First-principles data

crystal & space group & system & method & result \\
\hline
monoclinic PtVTi2Ge4 & Pm & at p = 4 GPa & r2SCAN+rVV10 & near-Fermi-level density of states (DOS, window half-width ≈ 0.2 eV) 0.504 states/eV per atom \\
tetragonal AlZr & P4/mmm & - & rSCAN & near-Fermi-level density of states (DOS, window half-width ≈ 0.2 eV) 0.685 states/eV per atom; Fermi velocity averaged over the Fermi surface 5.259 10⁵ m/s \\